Crystal, Space group, System, Method, Remark, Result
ScRh2NiB, P4/mmm, -, OFR2, "doubtful: the average over energy may be far from the value at the Fermi level itself, and can even change the other way", D(E) averaged from about 0.4 eV below to about 0.4 eV above EF 0.182 states/eV per atom
Rh2CaSrO2, Pmmm, superlattice with 2/2 periodicity, optB88-vdW, -, D(E) averaged from about 0.4 eV below to about 0.4 eV above EF 0.668 states/eV per atom
γ′-Co3Nb, -, -, BLYP, -, D(E) averaged from about 0.4 eV below to about 0.4 eV above EF 1.014 states/eV per atom
PbAgLa, P63mc, -, HSE06, -, D(E) averaged from about 0.4 eV below to about 0.4 eV above EF 0.169 states/eV per atom
VMoNi4, Pmmm, 1 + 1 superlattice, LDA, -, D(E) averaged from about 0.4 eV below to about 0.4 eV above EF 0.803 states/eV per atom
ZrTiIr, Imma, -, GAM, -, D(E) averaged from about 0.4 eV below to about 0.4 eV above EF 0.818 states/eV per atom
Cu3Pt, I4/mmm, -, r2SCAN, -, D(E) averaged from about 0.4 eV below to about 0.4 eV above EF 0.297 states/eV per atom
CrFe2Co, I-4m2, -, PBEsol, doubtful, D(E) averaged from about 0.4 eV below to about 0.4 eV above EF 1.335 states/eV per atom; spin polarization P close to the Fermi level -4.23 %; largest on-site spin moment 0.819 μB